Formula; Symmetry; Theory; E_surf [J m-2]
YOsIr (01-15); R-3m; DFT (r2SCAN); 2.2